Simulation summary

When monoclinic Ba₂ThHfO₆ (C2/m) is calculated with HSE06, the calculated lowest direct bandgap is 5.96 eV, the crystal density is 7.94 g/cc and the decomposition energy (negative if stable) is 38 meV atom⁻¹. We ran r2SCAN+U fit to orders, Monte Carlo on Ni2BrCl3 (R-3m) (transition: Curie) and found that its TC (energy-mapping method) is 18 K. We ran r2SCAN+U on cubic MnPd₃O₄ (Pm3̄n) and found that its atomic volume is 11.7 Å³ per atom. We ran r2SCAN on tetragonal CaCuOF (P4/nmm) and found that its ΔEf is -2.24 eV atom⁻¹. When skutterudite BaFe₄Sb₁₂ is calculated with r2SCAN, the atomic volume is 23.3 Å³ per atom. We ran r2SCAN on tetragonal RbSrOsO₄ (P4/nmm) and found that its calculated energy band gap is 0.79 eV. We ran r2SCAN on tetragonal UNiRuSi₂ (P4/nmm) and found that its magnetic moment per atom is 0.00 μB per atom. We ran r2SCAN+U, with Eu²⁺ and U = 5 eV on Eu2RuGe (Amm2) and found that its bottom of the unoccupied 4f states (r2SCAN+U) is 8.8 eV and its r2SCAN+U energy of the highest occupied 4f state is -1.5 eV. We ran r2SCAN+rVV10 on rhombohedral K₂MnPt₃Se₆ (R3̄m) and found that its magnetic moment per atom is 0.00 μB per atom. When CsGeF5 (Fmm2) is calculated with PBE, the magnetic moment per atom is 0.00 μB per atom. We ran r2SCAN+U+rVV10 on NiV(OH)6 (R3) and found that its crystal density is 3.41 g/cc and its decomposition energy (negative if stable) is 36 meV atom⁻¹. When PtZrSe2S2 (P-3m1) is calculated with r2SCAN+rVV10, the crystal density is 6.27 g/cc, the decomposition energy (negative if stable) is 3 meV atom⁻¹ and the crystal binding energy relative to isolated atoms is 5.06 eV atom⁻¹.